Crystal, Space group, Method, Result
VPd3, Pm-3m, r²SCAN, net magnetic moment 0.36 μB per atom
Nb-Ni compound NbNi2, #69, PET-OMat-S (machine-learned potential), volume 13.3 Å³ per atom